BN, C substituting for N in a sheet, 1 in 16
functional: DFT (PBE)
conduction band minimum below the vacuum level: 4.85 eV

In2AsSb (P3m1), (11-20) surface, 4.4 Å film
functional: RPBE
remark: doubtful: it includes the strain energy of another functional's geometry
surface energy per unit area: 0.19 J m-2

ScAlN2(10-10) surface (R-3m), film thickness 5.3 Å
functional: DFT (PBE)
conduction band minimum below the vacuum level: 3.75 eV

Si (Ia-3), neutral Si vacancy, 32-atom cell
functional: r2SCAN meta-GGA
average outward displacement of the defect's nearest neighbors: -0.377 Å
maximum change in position of a host atom: 1.122 Å

GaAlO3(100) surface (Pmn2_1), film thickness 9.2 Å
functional: PBE+D3(BJ)
remark: doubtful: it includes the strain energy of another functional's geometry
surface energy per unit area: 1.02 J m-2

AuSb2 (Pa-3), neutral Au vacancy, 24-atom cell, Au-rich
functional: DFT (PBE)
ΔE_f: 1.31 eV

B2 IrAl(110) surface (Pm-3m), film thickness 6.3 Å
functional: DFT (PBEsol)
surface energy per unit area: 2.22 J m-2

Cu3Au-type PdAu3
functional: DFT (PBEsol)
remark: doubtful
average DOS within approximately ±0.4 eV of the Fermi level: 0.378 states/eV per atom

Sn2PtSSe5 (Cm)
functional: r2SCAN meta-GGA
electron effective mass m*: 0.50 m₀

FeCoNi (I4mm)
functional: SevenNet-0 (machine-learned potential)
remark: doubtful: it relaxed to a cell whose proportions differ from the given one's by over 8%
second-order elastic constant C44: 65.30 GPa

TaNbAsP(010) surface (Imm2), film thickness 5.1 Å
functional: optB88-vdW
electron work function: 4.31 eV

Ca2AsCl (P3m1), neutral V_{Ca} center (4-fold site), +1.5% biaxial strain in the (0001) plane of the ordered structure, 36-atom supercell, referenced to the pure elements
functional: DFT (PBEsol)
remark: doubtful
ΔE_f: 4.60 eV